rVV10 gives W2O2I3Br5 (P1) a calculated band gap of 0.36 eV.
mBEEF gives Y$_2$Pd$_2$PBiO$_2$ (P4mm, tetragonal) a calculated band gap of 0.00 eV.
r²SCAN predicts that PbCaN$_2$ (I$\bar{4}$2d, tetragonal) has a calculated band gap of 0.78 eV.
PBEsol gives Lu$_2$TeSeH$_2$ (P$\bar{6}$m2, hexagonal) (1:1 superlattice) a calculated band gap of 1.26 eV.
HSE06 gives Au$_2$RhZr (P4/mmm, tetragonal) a calculated band gap of 0.00 eV.
PBEsol+DMFT gives β-molybdenum monoboride (-0.8% (001) biaxial strain) a calculated band gap of 0.00 eV. When unstrained MoB (β, Cmcm) is measured, the band gap is 0 eV (metallic, no gap).
HSE06 predicts that LaCN$_2$I (P2$_1$/m, monoclinic) has a calculated band gap of 3.17 eV.
PBEsol gives TaCu$_3$S$_3$Te (R3m, rhombohedral) a calculated band gap of 1.53 eV.
SOGGA11 predicts that W$_4$S$_5$Se$_3$ (P3m1, trigonal) has a calculated band gap of 0.80 eV.
HSE06 gives CuAu-ordered AlGaAs$_2$ (P$\bar{4}$m2, tetragonal) ((100)-plane biaxial strain: -2.25%, cell clamped out of plane) a calculated band gap of 1.84 eV.
MS0 predicts that Ru$_2$MoW$_3$ (Cmmm, orthorhombic) has a calculated band gap of 0.00 eV.
HISS+SOC gives Rh4AgLi (Pmmm) (+2.4% shear strain between [010] and [001]) a calculated band gap of 0.00 eV.
HSE06 predicts that In5P4Sb (Cm) has a calculated band gap of 0.74 eV.
TASK gives Bi$_4$CdZnSr$_4$ (Cm, monoclinic) (+3.6% (001) biaxial strain) a calculated band gap of 0.63 eV.
SOGGA predicts that ZnRhTi (P4mm, tetragonal) has a calculated band gap of 0.00 eV.
evGW0@PBEsol predicts that AgZn2AlSe3S (Cm) has a calculated band gap of 2.50 eV.